formula & theory & formation energy [eV atom⁻¹] & expt. \\
\hline
arsenopyrite-type CoSb2 & DFT (PBEsol) & -0.23 & formation enthalpy = -13 kcal/mol (single crystal, 298 K) \\